Q: What does transition-state theory on r2SCAN+rVV10 give for the reaction [C4H12NSi]* + MoCl5 → Cl* + [C4H12NSi]MoCl4* at a full inhibitor layer of (dimethylamino)trimethylsilane (bound by SiMe3(NMe2) → SiC4H12N* + CH3*; 0.9 per nm²) on clean, unfunctionalized surface of amorphous Al2O3 (1.11 nm² slab cell, gas phase at 10 Pa) (remark: not checked against measurements; from a constrained structure, not a true saddle; one patch of a glass that a learned potential made; the true top may be higher; with estimated vibrations)?
A: The log10 of the prefactor of the reaction from the adsorbed state in s⁻¹ (400 °C) is 13.2 and the log10 of the rate constant of the reaction from the adsorbed state in s⁻¹ (400 °C) is 0.0.

Q: What does transition-state theory on r2SCAN+rVV10 give for the reaction Ru(tmm)(CO)3 → Ru(tmm)(CO)2* + CO (Ru(tmm)(CO)3 = tricarbonyl(trimethylenemethane)ruthenium) at a full inhibitor layer of butylphosphonic acid (bound by BuPO3H2 + OH* → PC4H10O3* + H2O; 1.4 per nm²), less one molecule per cell, on amorphous WO3 slab with a surface OH density of 4.1 per nm², modeling the native oxide on tungsten (1.46 nm² slab cell, gas phase at 10 Pa) (remark: not checked against measurements; an unconfirmed saddle; one patch of a glass that a learned potential made; with estimated vibrations)?
A: The log10 of the prefactor of the reaction from the adsorbed state in s⁻¹ (250 °C) is 13.0 and the log10 of the rate constant of the reaction from the adsorbed state in s⁻¹ (250 °C) is -2.1.

Q: What does transition-state theory on r2SCAN+rVV10 give for the reaction O-H* + Ru(chd)(CO)3 → O-Ru(CO)3(chd·H)* (Ru(chd)(CO)3 = tricarbonyl(1,3-cyclohexadiene)ruthenium) at a full inhibitor layer of acetic acid (bound by AcOH + OH* → C2H3O2* + H2O; 0.7 per nm²) on SiOCH model surface of methylated a-SiO2 (2.8 Si-CH3/nm², 1.4 OH/nm²) (1.45 nm² slab cell, gas phase at 10 Pa) (remark: not checked against measurements; a higher saddle may lie on the way; an unconfirmed saddle; one patch of a glass that a learned potential made; the slab may have a lower form; with estimated vibrations)?
A: The log10 of the prefactor of the reaction from the adsorbed state in s⁻¹ (250 °C) is 11.5 and the log10 of the rate constant of the reaction from the adsorbed state in s⁻¹ (250 °C) is -15.4.

Q: What does transition-state theory on r2SCAN+rVV10 give for the reaction GaMe3 → C3H8Ga* + H* (by C-H scission, with the H going to the surface's N; GaMe3 = trimethylgallium) on bare TiN(100) (1.16 nm² cell, gas at 10 Pa) (remark: this method missed its lab check on sticking probabilities; with estimated vibrations)?
A: The log10 of the prefactor of the reaction from the adsorbed state in s⁻¹ (250 °C) is 13.4 and the log10 of the rate constant of the reaction from the adsorbed state in s⁻¹ (250 °C) is 0.9.

Task: estimate the transition-state theory on r2SCAN+rVV10 result for the reaction O-H* + HfCl4 → O-HfCl3* + HCl at a full inhibitor layer of HCOOH (bound by HCOOH + OH* → CHO2* + H2O; 6.7 per nm²), less one molecule per cell, on a-HfO2 with a surface OH coverage of 6.7 per nm² (1.19 nm² slab cell, gas phase at 10 Pa) (remark: not checked against measurements; from a constrained structure, not a true saddle; one patch of a glass that a learned potential made; with estimated vibrations).
Answer: log10 of the prefactor of the reaction from the adsorbed state in s⁻¹ (250 °C) 13.1 and log10 of the rate constant of the reaction from the adsorbed state in s⁻¹ (250 °C) -8.4

Q: What does transition-state theory on r2SCAN+rVV10 give for the reaction Hf(MeCp)2Me(OMe) → Hf(MeCp)2(OMe)* + Me* (Hf(MeCp)2Me(OMe) = methoxo(methyl)bis(methylcyclopentadienyl)hafnium) at a full inhibitor layer of acetic acid (bound by AcOH → C2H3O2* + ½ H2; 6.7 per nm²) on bare Cu(111) (1.48 nm² cell, gas at 10 Pa) (remark: not checked against measurements; a higher saddle may lie on the way; a lower path may exist; an unconfirmed saddle; its electronic state is in doubt; the inhibitors move aside, over an unknown barrier; with estimated vibrations)?
A: The log10 of the prefactor of the reaction from the adsorbed state in s⁻¹ (250 °C) is 11.6 and the log10 of the rate constant of the reaction from the adsorbed state in s⁻¹ (250 °C) is -14.4.

Task: estimate the transition-state theory on r2SCAN+rVV10 result for the reaction SiMe3(NMe2) → SiMe3* + NMe2* (SiMe3(NMe2) = (dimethylamino)trimethylsilane) on bare NiSi(010), in the setting Pnma, whose b is the shortest axis (1.13 nm² cell, gas at 10 Pa) (remark: this method missed its lab check on sticking probabilities; the slab has a lower form).
Answer: log10 of the prefactor of the reaction from the adsorbed state in s⁻¹ (250 °C) 11.8 and log10 of the rate constant of the reaction from the adsorbed state in s⁻¹ (250 °C) 2.5

Q: What does transition-state theory on r2SCAN+rVV10 give for the reaction O-[C5H13O2Si]* + Hf(NMe2)4 → O-Hf(NMe2)3* + [C5H13O2Si]NMe2* (Hf(NMe2)4 = tetrakis(dimethylamido)hafnium) at a full inhibitor layer of trimethoxy(propyl)silane (bound by Si(nPr)(OMe)3 + H* → SiC5H13O2* + CH4O; 2.0 per nm²), less one molecule per cell, on a-TiO2 with a surface OH coverage of 4.1 per nm² (1.46 nm² slab cell, gas phase at 10 Pa) (remark: not checked against measurements; an unconfirmed saddle; one patch of a glass that a learned potential made; with estimated vibrations)?
A: The log10 of the prefactor of the reaction from the adsorbed state in s⁻¹ (250 °C) is 9.2 and the log10 of the rate constant of the reaction from the adsorbed state in s⁻¹ (250 °C) is -3.6.

Task: estimate the transition-state theory on r2SCAN+rVV10 result for the reaction Hf(NMe2)4 → Hf(NMe2)3* + NMe2* (Hf(NMe2)4 = tetrakis(dimethylamido)hafnium) at a full inhibitor layer of hexanethiol (bound by HexSH → C6H13S* + ½ H2; 5.7 per nm²), less one molecule per cell, on clean Ru(0001) (1.57 nm² slab cell, gas phase at 10 Pa) (remark: not checked against measurements; a structure isn't fully relaxed; from a constrained structure, not a true saddle; with estimated vibrations).
Answer: log10 of the prefactor of the reaction from the adsorbed state in s⁻¹ (250 °C) 8.6 and log10 of the rate constant of the reaction from the adsorbed state in s⁻¹ (250 °C) -52.2

Q: What does transition-state theory on r2SCAN+rVV10 give for the reaction Ru(PhEt)(Et-chd) → Ru(PhEt)* + Et-chd (Ru(PhEt)(Et-chd) = (1-ethyl-1,4-cyclohexadiene)(ethylbenzene)ruthenium) on β-Si3N4(0001) with 6.0 OH and 6.0 NH per nm² (1.50 nm² cell, gas at 10 Pa) (remark: this method missed its lab check on sticking probabilities; a lower path may exist; from a constrained structure, not a true saddle; the slab has a lower form; with estimated vibrations)?
A: The log10 of the prefactor of the reaction from the adsorbed state in s⁻¹ (250 °C) is 12.1 and the log10 of the rate constant of the reaction from the adsorbed state in s⁻¹ (250 °C) is -16.0.

Q: What does transition-state theory on r2SCAN+rVV10 give for the reaction Ru(EtCp)2 → Ru(EtCp)* + EtCp* (Ru(EtCp)2 = bis(ethylcyclopentadienyl)ruthenium) at a full inhibitor layer of acetylacetone (enol) (bound by Hacac → C5H7O2* + ½ H2; 2.7 per nm²) on bare W(110) (1.48 nm² cell, gas at 10 Pa) (remark: not checked against measurements; a structure isn't fully relaxed; from a constrained structure, not a true saddle; the inhibitors move aside, over an unknown barrier; with estimated vibrations)?
A: The log10 of the prefactor of the reaction from the adsorbed state in s⁻¹ (250 °C) is 12.6 and the log10 of the rate constant of the reaction from the adsorbed state in s⁻¹ (250 °C) is -36.0.

Q: What does transition-state theory on r2SCAN+rVV10 give for the reaction Si-H* + Si3H8 → Si-SiH(SiH3)2* + H2 on Si(100)-(2×1):H with one H per dimer atom (1.18 nm² slab cell, gas phase at 10 Pa) (remark: this method missed its lab check on sticking probabilities; with estimated vibrations)?
A: The log10 of the prefactor of the reaction from the adsorbed state in s⁻¹ (250 °C) is 13.0 and the log10 of the rate constant of the reaction from the adsorbed state in s⁻¹ (250 °C) is -9.6.

Task: estimate the transition-state theory on r2SCAN+rVV10 result for the reaction MoO2Cl2 → MoO2Cl* + Cl* at a full inhibitor layer of ethanol (bound by EtOH → C2H5O* + ½ H2; 4.2 per nm²) on bare Pt(111) (1.67 nm² cell, gas at 10 Pa) (remark: not checked against measurements; from a constrained structure, not a true saddle; the inhibitors move aside, over an unknown barrier; the reference layer relaxed to a lower form; the top may be a constrained point on the way into the layer; with estimated vibrations).
Answer: log10 of the prefactor of the reaction from the adsorbed state in s⁻¹ (400 °C) 13.6 and log10 of the rate constant of the reaction from the adsorbed state in s⁻¹ (400 °C) 8.9

Task: estimate the transition-state theory on r2SCAN+rVV10 result for the reaction O-H* + Ru(EtCp)2 → O-Ru(EtCp)* + EtCpH (Ru(EtCp)2 = bis(ethylcyclopentadienyl)ruthenium) at a full inhibitor layer of butanethiol (bound by BuSH + OH* → C4H9S* + H2O; 3.0 per nm²) on hydroxylated monoclinic ZrO2(-111), with 4.5 bridging OH per nm² (1.33 nm² cell, gas at 10 Pa) (remark: not checked against measurements; from a constrained structure, not a true saddle; with estimated vibrations).
Answer: log10 of the prefactor of the reaction from the adsorbed state in s⁻¹ (250 °C) 12.5 and log10 of the rate constant of the reaction from the adsorbed state in s⁻¹ (250 °C) -22.3

Task: estimate the transition-state theory on r2SCAN+rVV10 result for the reaction Hacac → C5H7O2* + H* (by C-H scission, with further changes of bonds; Hacac = acetylacetone (enol)) on bare TiSi2 (C54) (001) (1.57 nm² slab cell, gas phase at 10 Pa) (remark: this method missed its lab check on sticking probabilities; the slab has a lower form; with estimated vibrations).
Answer: log10 of the prefactor of the reaction from the adsorbed state in s⁻¹ (250 °C) 12.0 and log10 of the rate constant of the reaction from the adsorbed state in s⁻¹ (250 °C) -0.8

Task: estimate the transition-state theory on r2SCAN+rVV10 result for the reaction O-[C6H11]* + Hf(NMe2)4 → O-Hf(NMe2)3* + [C6H11]NMe2 (Hf(NMe2)4 = tetrakis(dimethylamido)hafnium) at a full inhibitor layer of 3-hexyne (bound by hexyne + H* → C6H11*; 2.8 per nm²), less one molecule per cell, on Cu2O(100) with 5.6 bridging OH per nm² (a model of copper's native oxide) (1.43 nm² cell, gas at 10 Pa) (remark: not checked against measurements; an unconfirmed saddle; with estimated vibrations).
Answer: log10 of the prefactor of the reaction from the adsorbed state in s⁻¹ (250 °C) 8.6 and log10 of the rate constant of the reaction from the adsorbed state in s⁻¹ (250 °C) -4.9